BaCaSn (space group Pnma)
functional: derived from AMSET without the carriers' screening of phonons (r2SCAN's bands fitted to HSE06's, with spin-orbit coupling), and from the phonons' Boltzmann equation (r2SCAN)
p-type zT_max at 600 K with κ_lat extrapolated from 300 K: 0.413

YSc2N3 (space group P-3m1)
functional: derived from AMSET without the carriers' screening of phonons (r2SCAN's bands fitted to HSE06's, with spin-orbit coupling), and from the phonons' Boltzmann equation (r2SCAN)
p-type zT_max at 600 K with κ_lat extrapolated from 300 K: 0.088

CdI2-type MgBr2 (space group P-3m1)
functional: derived from AMSET without the carriers' screening of phonons (r2SCAN's bands fitted to HSE06's, with spin-orbit coupling), and from the phonons' Boltzmann equation (r2SCAN+rVV10)
p-type zT_max at 600 K with κ_lat extrapolated from 300 K: 0.069

Sr3SbBr3 (space group Pm-3m)
functional: derived from AMSET without the carriers' screening of phonons (r2SCAN's bands fitted to HSE06's, with spin-orbit coupling), and from the phonons' Boltzmann equation (r2SCAN+rVV10)
p-type zT_max at 600 K with κ_lat extrapolated from 300 K: 0.176

Cu4GeO4 (space group P42/n)
functional: derived from AMSET without the carriers' screening of phonons (r2SCAN's bands fitted to HSE06's, with spin-orbit coupling), and from the phonons' Boltzmann equation (r2SCAN)
p-type zT_max at 600 K with κ_lat extrapolated from 300 K: 0.297

Ba3TaAs3O (space group Pnma)
functional: derived from AMSET without the carriers' screening of phonons (r2SCAN's bands fitted to HSE06's, with spin-orbit coupling), and from the phonons' Boltzmann equation (r2SCAN+rVV10)
p-type zT_max at 600 K with κ_lat extrapolated from 300 K: 0.123

monoclinic Rb2Mg2S3 (space group C2/m)
functional: derived from AMSET without the carriers' screening of phonons (r2SCAN's bands fitted to HSE06's, with spin-orbit coupling), and from the phonons' Boltzmann equation (r2SCAN)
p-type zT_max at 600 K with κ_lat extrapolated from 300 K: 0.109

NaZn2GaTe4 (space group I-42m)
functional: derived from AMSET without the carriers' screening of phonons (r2SCAN's bands fitted to HSE06's, with spin-orbit coupling), and from the phonons' Boltzmann equation (r2SCAN)
p-type zT_max at 600 K with κ_lat extrapolated from 300 K: 0.485

triclinic Sr4TiN4 (space group P-1)
functional: derived from AMSET without the carriers' screening of phonons (r2SCAN's bands fitted to HSE06's, with spin-orbit coupling), and from the phonons' Boltzmann equation (r2SCAN+rVV10)
p-type zT_max at 600 K with κ_lat extrapolated from 300 K: 0.089

tetragonal Ag2GaAlTe4 (space group I-4)
functional: derived from AMSET without the carriers' screening of phonons (r2SCAN's bands fitted to HSE06's, with spin-orbit coupling), and from the phonons' Boltzmann equation (r2SCAN+rVV10)
p-type zT_max at 600 K with κ_lat extrapolated from 300 K: 0.739

orthorhombic HfSnTe4 (space group Cmc21)
functional: derived from AMSET without the carriers' screening of phonons (r2SCAN's bands fitted to HSE06's, with spin-orbit coupling), and from the phonons' Boltzmann equation (r2SCAN+rVV10)
p-type zT_max at 600 K with κ_lat extrapolated from 300 K: 0.405

CaBi2Se4 (space group R-3m)
functional: derived from AMSET without the carriers' screening of phonons (r2SCAN's bands fitted to HSE06's, with spin-orbit coupling), and from the phonons' Boltzmann equation (r2SCAN+rVV10)
p-type zT_max at 600 K with κ_lat extrapolated from 300 K: 0.091

tetragonal Mg3HgTe4 (space group I-42m), temperature: 300
functional: derived from AMSET without the carriers' screening of phonons (r2SCAN's bands fitted to HSE06's, with spin-orbit coupling), and from the phonons' Boltzmann equation (r2SCAN+rVV10)
p-type zT_max at 600 K with κ_lat extrapolated from 300 K: 0.441

chalcopyrite copper aluminum diselenide
functional: derived from AMSET without the carriers' screening of phonons (r2SCAN's bands fitted to HSE06's, with spin-orbit coupling), and from the phonons' Boltzmann equation (r2SCAN)
p-type zT_max at 600 K with κ_lat extrapolated from 300 K: 0.285

rhombohedral GaAlSb2 (space group R3m)
functional: derived from AMSET without the carriers' screening of phonons (r2SCAN's bands fitted to HSE06's, with spin-orbit coupling), and from the phonons' Boltzmann equation (r2SCAN+rVV10)
p-type zT_max at 600 K with κ_lat extrapolated from 300 K: 0.138

rhombohedral aluminum sulfide (space group R-3c)
functional: derived from AMSET without the carriers' screening of phonons (r2SCAN's bands fitted to HSE06's, with spin-orbit coupling), and from the phonons' Boltzmann equation (r2SCAN)
p-type zT_max at 600 K with κ_lat extrapolated from 300 K: 0.118

tetragonal MgZnS2 (space group P-4m2)
functional: derived from AMSET without the carriers' screening of phonons (r2SCAN's bands fitted to HSE06's, with spin-orbit coupling), and from the phonons' Boltzmann equation (r2SCAN+rVV10)
p-type zT_max at 600 K with κ_lat extrapolated from 300 K: 0.088

tetragonal TlInTe2 (space group I4/mcm)
functional: derived from AMSET without the carriers' screening of phonons (r2SCAN's bands fitted to HSE06's, with spin-orbit coupling), and from the phonons' Boltzmann equation (r2SCAN+rVV10)
p-type zT_max at 600 K with κ_lat extrapolated from 300 K: 0.591

chalcopyrite CuAlS2 (space group I-42d)
functional: derived from AMSET without the carriers' screening of phonons (r2SCAN's bands fitted to HSE06's, with spin-orbit coupling), and from the phonons' Boltzmann equation (r2SCAN)
p-type zT_max at 600 K with κ_lat extrapolated from 300 K: 0.249

CuInSnS4 (space group Imma)
functional: derived from AMSET without the carriers' screening of phonons (r2SCAN's bands fitted to HSE06's, with spin-orbit coupling), and from the phonons' Boltzmann equation (r2SCAN)
p-type zT_max at 600 K with κ_lat extrapolated from 300 K: 0.605

rhombohedral indium oxide
functional: derived from AMSET without the carriers' screening of phonons (r2SCAN's bands fitted to HSE06's, with spin-orbit coupling), and from the phonons' Boltzmann equation (r2SCAN)
p-type zT_max at 600 K with κ_lat extrapolated from 300 K: 0.061

orthorhombic AgZnGaS3 (space group C2221), temperature: 300
functional: derived from AMSET without the carriers' screening of phonons (r2SCAN's bands fitted to HSE06's, with spin-orbit coupling), and from the phonons' Boltzmann equation (r2SCAN)
p-type zT_max at 600 K with κ_lat extrapolated from 300 K: 0.304

tetragonal CuGa5Te8 (space group P-42m)
functional: derived from AMSET without the carriers' screening of phonons (r2SCAN's bands fitted to HSE06's, with spin-orbit coupling), and from the phonons' Boltzmann equation (r2SCAN+rVV10)
p-type zT_max at 600 K with κ_lat extrapolated from 300 K: 0.339

monoclinic Be5Te3Se2 (space group C2), temperature: 600, bands: hse06, carriers: holes, doping: 19
functional: derived from AMSET without the carriers' screening of phonons (r2SCAN's bands fitted to HSE06's, with spin-orbit coupling), and from the phonons' Boltzmann equation (r2SCAN+rVV10)
p-type zT_max at 600 K with κ_lat extrapolated from 300 K: 0.057